The (100) surface of ordered Hf0.5Ti0.5Ni (P21/m, monoclinic) (9.5-Å-thick slab) was studied in DFT-PBEsol, where its theoretical band-gap energy equals 0.00 eV.

Within HSE12s, the (110) surface of Ni3Fe (P4/mmm, tetragonal) (7.0-Å-thick slab) is found to have a theoretical band-gap energy of 0.00 eV.

Within DFT (LDA), the (11-20) surface of Zr3Ta2AlC2 (P3m1, trigonal) (6.3-Å-thick slab) is found to have a theoretical band-gap energy of 0.00 eV.

Within MVS, the (11-20) surface of BaSrPdGa (R3m, rhombohedral) (6.7-Å-thick slab) is found to have a theoretical band-gap energy of 0.00 eV.

Within MS1, the (11-20) surface of NiCu3Al (R3m, rhombohedral) (9.1-Å-thick slab) is found to have a theoretical band-gap energy of 0.00 eV.

Within HISS, Mg6Pd2Zn (P-3m1, trigonal) is found to have a theoretical band-gap energy of 0.00 eV.

Within DFT (LDA), the (100) surface of Co2PtSi2 (P4/mbm, tetragonal) (6.6-Å-thick slab) is found to have a theoretical band-gap energy of 0.00 eV.

Within hybrid DFT (HSE06), the (10-10) surface of Ga2AlAs3 (P31m) (12.0 Å film) is found to have a theoretical band-gap energy of 1.82 eV.

Within r²SCAN+SOC, the (101) surface of Ta3WMo2 (P4/mmm, tetragonal) (9.1-Å-thick slab) is found to have a theoretical band-gap energy of 0.00 eV.

The (100) surface of MoIr2 (Pnma, orthorhombic) (9.5-Å-thick slab) was studied in HSEsol, where its theoretical band-gap energy equals 0.00 eV.

The (010) surface of Cs2Cd2OSe2 (C2/m, monoclinic) (4.3-Å-thick slab) was studied in HISS+SOC, where its theoretical band-gap energy equals 2.63 eV.

Within optB88-vdW, the (11-20) surface of AlBAs2 (R3m) (3.7 Å film) is found to have a theoretical band-gap energy of 1.21 eV.

The (110) surface of ZrPtIn (F-43m, cubic) (9.0-Å-thick slab) was studied in DFT (r2SCAN), where its theoretical band-gap energy equals 0.00 eV.

The (100) surface of BaAu2SnSb (I-4m2, tetragonal) (4.7-Å-thick slab) was studied in hybrid DFT (HSE06), where its theoretical band-gap energy equals 0.00 eV.

Within HISS, the (110) surface of Sc2Hf2N3 (C2/m, monoclinic) (9.1-Å-thick slab) is found to have a theoretical band-gap energy of 0.00 eV.

Within AM05, the (100) surface of CsGaBr4 (Pnma, orthorhombic) (12.2-Å-thick slab) is found to have a theoretical band-gap energy of 3.34 eV.